Zr5Sn3S in P6_3/mcm by r²SCAN → absorptive part ε2 of the interband dielectric function averaged from 800 to 2500 nm 32
Th3Ni5 in P-62m by r²SCAN → absorptive part ε2 of the interband dielectric function averaged from 800 to 2500 nm 41
CaYRhGe2 in C2/m by r²SCAN → absorptive part ε2 of the interband dielectric function averaged from 800 to 2500 nm 20
Y3Pd12In in P4/mmm by r²SCAN → absorptive part ε2 of the interband dielectric function averaged from 800 to 2500 nm 22